Calculated properties

Task: estimate the GGA-PBEsol result for the band of the torsion of OH bonded to Zr (one mode per cell) at the reacting site before the step Zr-O-H* + HfCl4 → Zr-O-HfCl3* + HCl (earlier: ZrCl4 binds at O-H and loses Cl as HCl, then H2O replaces the grafted group's Cl with OH, releasing HCl (three times)) on (101) surface of α-cristobalite SiO2 with 4.9 Q³ silanols/nm² (A_cell = 1.6 nm²) (remark: not checked against measurements; less sure, as it couples to atoms that were held).
Answer: IR intensity per cell with the field normal to the surface 8.8 km/mol